Computed values

According to PBEsol, CaMg3Cu3 (P63/m) (remark: without LO-TO splitting) has a highest zone-center phonon of 276 cm⁻¹.

According to HSE12, SrGe₂I₆ (C2/m) has a calculated band gap of 3.17 eV.

According to TPSS, cubic Laves phase NbCr₂ has a density of states within about 0.4 eV of the Fermi level of 1.123 states/eV per atom.

According to LDA, AuSn₅P₄(100) (I4/mmm) (t_film = 5.9 Å) (remark: doubtful: the k-mesh, or the interpolation on it, may be too coarse) has a work function of 4.76 eV.

At the r2SCAN+D3(BJ) level, Ti₂SnS₆ (P-31m) shows a density of states within about 0.4 eV of the Fermi level of 0.105 states/eV per atom.

According to r2SCAN, Co₄PdNi₃(010) (C2/m) (t_film = 3.8 Å) has a work function of 4.34 eV.

At the r2SCAN level, V₂Ni₃(001) (Cmcm) (t_film = 4.1 Å) (remark: doubtful) shows a work function of 4.73 eV.

At the HSE06 level, indium on the gallium site in gallium(III) nitride (P4₂/mnm) (substituted fraction x = 1/16) shows a lattice constant a of 5.505 Å, a lattice constant c of 3.204 Å, a mean distance from the doped site to its 4 nearest neighbours of 2.111 Å and a change in volume per atom of 1.999 %.